ZrNi2Si2 [P4/nmm], Hf substituting for Zr, 1 in 8; HSE06 (remark: doubtful: it includes the strain energy of another functional's geometry); energy of substitution 0.39 eV
MgTaIrZn [F-43m, cubic], Cu_Ir defect, 1/8 substitution; PET-OMat-S+D3(BJ) (machine-learned potential); energy of substitution 2.06 eV